At the r²SCAN+rVV10 level, CrMoO<sub>6</sub> (space group No. 5) shows a ΔE<sub>f</sub> of -1.79 eV per atom. At the r2SCAN level, ThPtPb (space group No. 216) shows a ΔE<sub>f</sub> of -1.03 eV per atom. At the r2SCAN level, CuAl<sub>2</sub>O<sub>4</sub> (space group No. 227) shows a mass density of 4.57 g cm⁻³, a signed distance to the hull of all other phases (positive above) of 74 meV per atom, a cohesive energy (E<sub>coh</sub>) of 5.72 eV per atom and a DOS(E<sub>F</sub>) of 0.07 per eV per atom. In experiments on CuAl2O4 (Fd-3m), the density is 4.55 g/cm³ (spinel, X-ray density). According to HSE06, Lu<sub>2</sub>O<sub>2</sub>Te (space group No. 164) has a calculated band gap of 1.08 eV. According to r²SCAN+rVV10, As<sub>2</sub>SeS<sub>2</sub> (space group No. 4) has a V/N of 25.4 Å³ per atom. At the r²SCAN, from the optical spectrum level, BaSrPt (space group No. 216) shows an intraband plasma frequency of 1.96 eV. At the r2SCAN level, ScNi<sub>2</sub>Al<sub>5</sub> (space group No. 139) shows a V/N of 14.5 Å³ per atom. At the isotropic Eliashberg theory in r²SCAN level, LuThNH<sub>3</sub> (space group No. 156) shows an isotropic Eliashberg T<sub>c</sub> of 24.8 K. At the DD-r²SCANH with spin-orbit coupling level, wurtzite-stannite Cu<sub>2</sub>ZnSiS<sub>4</sub> shows a calculated band gap of 2.87 eV. In the lab, it shows a band gap of 3.25 eV (orthorhombic, wurtzite-derived). According to r²SCAN+rVV10, RaAgO<sub>2</sub> (space group No. 123) has a V/N of 17.6 Å³ per atom. At the r2SCAN level, Li<sub>3</sub>CuAl<sub>5</sub> (space group No. 164) shows a ΔE<sub>f</sub> of -0.12 eV per atom. According to r2SCAN, LaHgAlSe<sub>4</sub> (space group No. 40) has a ΔE<sub>f</sub> of -1.27 eV per atom. At the r2SCAN level, ScNbB<sub>4</sub> (space group No. 191) shows a ΔE<sub>f</sub> of -0.94 eV per atom. According to r2SCAN, HfPS (space group P4/nmm) has a calculated band gap of 0.00 eV. At the r2SCAN level, RbScF<sub>4</sub> (space group No. 123) shows a calculated smallest valence-to-conduction band separation at the same k-point of 6.53 eV. According to r2SCAN, Ti2BC (space group R-3m) has a V/N of 10.7 Å³ per atom. According to r2SCAN, CaHgO<sub>2</sub> (space group No. 166) has a V/N of 17.2 Å³ per atom. At the r2SCAN level, Li2CaSnS4 (space group I-42m) shows a ΔE<sub>f</sub> of -1.36 eV per atom. According to r²SCAN, initial state alone, BaYCuAs<sub>2</sub> (space group No. 160) (element: As) has a mean initial-state As 3d5/2 core-level binding energy of 39.94 eV and a range of initial-state As 3d5/2 binding energies across sites of 1.47 eV. According to rev-vdW-DF2, Sr<sub>2</sub>PtBr<sub>2</sub> (space group No. 166) has a mass density of 5.32 g cm⁻³ and a signed distance to the hull of all other phases (positive above) of 140 meV per atom. According to HSE06, NaSCN (space group R3m) has an ε(0) of 7.0. According to r2SCAN, NaGaOSe (space group No. 160) has a calculated band gap of 2.90 eV. According to G0W0 from r²SCAN, K2MgSe2 (space group Ibam) has a minimum direct band gap E<sub>g</sub> (G0W0 on r2SCAN) of 4.71 eV and a difference between the direct and fundamental band gaps (G0W0 from r2SCAN) of 0.25 eV. According to PBEsol, CaTc2Si2 (space group I4/mmm) has a mass density of 5.72 g cm⁻³ and a DOS(E<sub>F</sub>) of 0.70 per eV per atom.